Calculated properties

We ran r2SCAN+rVV10, from the optical spectrum on TiS (titanium monosulfide) in P6₃/mmc and found that its plasma frequency of the conduction electrons is 3.38 eV.

We ran PBEsol, from the optical spectrum on AgMoO₃ in Pm3̄m (wavelength: 633, thickness: 200) and found that its plasma frequency of the conduction electrons is 4.92 eV.

We ran PBEsol, from the optical spectrum on CsNb₉S₁₈ in P6̄m2 (wavelength: 555, thickness: 200) and found that its plasma frequency of the conduction electrons is 1.50 eV.

We ran r2SCAN, from the optical spectrum on LiCuAl₅ in P4/mmm and found that its plasma frequency of the conduction electrons is 6.88 eV.

When MgIn₂Te₃ in Immm (wavelength: 1064, thickness: 10) is calculated with PBEsol, from the optical spectrum, the plasma frequency of the conduction electrons is 4.70 eV.

We ran PBEsol, from the optical spectrum on RbZr3C2O2 in P3m1 (wavelength: 633, thickness: 10) and found that its plasma frequency of the conduction electrons is 3.68 eV.

When KMg₃Pt₂ in P6/mmm is calculated with r2SCAN+rVV10, from the optical spectrum, the plasma frequency of the conduction electrons is 5.14 eV.

We ran r2SCAN+rVV10, from the optical spectrum on YAlC in Cmcm and found that its plasma frequency of the conduction electrons is 3.79 eV.